Computed values

With DFT-r2SCAN, we obtain for interstitial argon (Ar_i) diffusion in TaN (tantalum nitride) (space group P-62m, no. 189) (via kick-out of N by Ar, at the rate-limiting saddle point for 3D diffusion, Ar coordinated by 4 Ta and 6 N, host N off-lattice) a minimum Ar-Ta distance of 2.27 Å, a minimum Ar-N distance of 2.37 Å, an offset of the argon atom from the closest occupied tantalum site (perfect-crystal position) of 1.78 Å and an Ar displacement from the center of the nearest N vacancy of 2.2 Å.